Computed values

Crystal, Symmetry, Theory, Result
trigonal AgNiRuF6, P-31c, r²SCAN+U, "rms displacement at 298 K (Ag, c) 0.108 Å; rms displacement at 298 K (Ag, perpendicular to c) 0.130 Å; rms displacement at 298 K (Ni, c) 0.131 Å; rms displacement at 298 K (Ni, perpendicular to c) 0.100 Å; rms displacement at 298 K (Ru, c) 0.123 Å; rms displacement at 298 K (Ru, perpendicular to c) 0.095 Å"
orthorhombic K2GdF5, Pnma, r²SCAN, "rms displacement at 298 K (F, a) 0.131 Å; rms displacement at 298 K (F, b) 0.121 Å; rms displacement at 298 K (F, c) 0.125 Å"
Na2Sb2(C2O4)F6, C2/c, r²SCAN, "rms displacement at 298 K (F, a) 0.154 Å; rms displacement at 298 K (F, b) 0.162 Å; rms displacement at 298 K (F, c) 0.174 Å"
trigonal DyCrTeO6, P-31c, r²SCAN+U, "rms displacement at 298 K (Dy, c) 0.059 Å; rms displacement at 298 K (Dy, perpendicular to c) 0.069 Å; rms displacement at 298 K (Cr, c) 0.067 Å; rms displacement at 298 K (Cr, perpendicular to c) 0.054 Å; rms displacement at 298 K (Te, c) 0.059 Å; rms displacement at 298 K (Te, perpendicular to c) 0.050 Å"
tetragonal NiRhAs, P4/nmm, r²SCAN, "rms displacement at 298 K (Ni, c) 0.078 Å; rms displacement at 298 K (Ni, perpendicular to c) 0.070 Å; rms displacement at 298 K (Rh, c) 0.064 Å; rms displacement at 298 K (Rh, perpendicular to c) 0.081 Å; rms displacement at 298 K (As, c) 0.059 Å; rms displacement at 298 K (As, perpendicular to c) 0.071 Å"
orthorhombic BaZn2O3, Immm, r²SCAN, "rms displacement at 298 K (O, a) 0.090 Å; rms displacement at 298 K (O, b) 0.090 Å; rms displacement at 298 K (O, c) 0.086 Å"
rhombohedral Ca3Ag2Al7, R-3m, r²SCAN, "rms displacement at 298 K (Ca, c) 0.100 Å; rms displacement at 298 K (Ca, perpendicular to c) 0.091 Å; rms displacement at 298 K (Ag, c) 0.082 Å; rms displacement at 298 K (Ag, perpendicular to c) 0.111 Å; rms displacement at 298 K (Al, c) 0.089 Å; rms displacement at 298 K (Al, perpendicular to c) 0.092 Å"
monoclinic Ba(N3)Cl, P21/m, r²SCAN, "rms displacement at 298 K (Cl, a) 0.111 Å; rms displacement at 298 K (Cl, b) 0.127 Å; rms displacement at 298 K (Cl, c) 0.122 Å"